C6 Nb2 Sc3 Ta1(010) surface in C2/m, monoclinic, t_film = 14.3 Å; DFT-PBEsol; N(E) within ~0.2 eV of E_F: 0.255 states/eV per atom
Br2 Nb1 Se2 in C2/m, monoclinic, 2D sheet, layer count 2; HISS+SOC; theoretical E_g (direct): 2.404 eV
Zr6RuTe2 in P31m, P substituting for Te, 1 in 6; DFT-r2SCAN; N(E) within ~0.4 eV of E_F: 0.730 states/eV per atom
Y2Sn3Sb in I41/amd; DFT-r2SCAN; a: 4.352 Å; cell parameter along the c axis: 33.80 Å
MgMn5O8 in I-4m2, Mo substituting for Mn (site 1 of 2), 1 in 10; DFT-r2SCAN (remark: not the ground state); a: 5.918 Å; cell parameter along the c axis: 9.052 Å; average distance from the impurity site to the 4 nearest atoms: 1.850 Å; ΔV_atom/V_atom: 1.882 %
Nb3 Te4 in P63/m, hexagonal, Pb incorporated on the Nb sublattice (PbNb), 1 of 12 replaced; DFT-PBEsol; substitution energy: 2.6 eV
Au1 Cu4 Y5 in P4/mmm, tetragonal; DFT-r2SCAN; N(E) within ~0.2 eV of E_F: 0.575 states/eV per atom
M-type LuTaO4 in C2/c, Al substituting for Ta, 1 in 4; DFT-PBEsol; substitution energy: 5.4 eV
Co1 Sc1 Zn1 in P31m, trigonal, Pt incorporated on the Co sublattice (PtCo) (next to 6 Sc and 3 Zn), 1 of 9 replaced; TM; N(E) within ~0.4 eV of E_F: 0.767 states/eV per atom
F6 O1 Sn4(001) surface in P212121, orthorhombic, t_film = 8.0 Å; LAK; EA: 2.1 eV
karelianite (vanadium(III) oxide), (10-11) surface plane, t_film = 6.0 Å; DFT-r2SCAN; EA: 4.1 eV
gamma-indium monoselenide in R3m, rhombohedral; r2SCAN+D3(BJ); theoretical largest energy gap near the Fermi level: 0.816 eV; theoretical HOMO-LUMO gap: 0.816 eV; vs measured: band gap 1.25 eV (γ, single crystal, 298 K, PL peak energy, exfoliated multilayer flake about 20 nm thick, photoluminescence)
ordered CdS0.5Se0.5 in P-4m2, tetragonal, Te incorporated on the Se sublattice (TeSe), 1 of 8 replaced; RS-DDH; theoretical largest energy gap near the Fermi level: 1.723 eV; theoretical HOMO-LUMO gap: 1.723 eV
BaCoF6 in R-3m, (11-20) surface, 3.6 Å film; DFT-PBEsol (remark: doubtful); EA: 7.0 eV
La1 Mg5 Y2 in Fmmm, orthorhombic; DFT-r2SCAN; N(E) within ~0.4 eV of E_F: 0.710 states/eV per atom
B1 Ga1 N1 P1(11-20) surface in P3m1, trigonal, t_film = 9.5 Å; DFT (LDA); ionization energy: 5.3 eV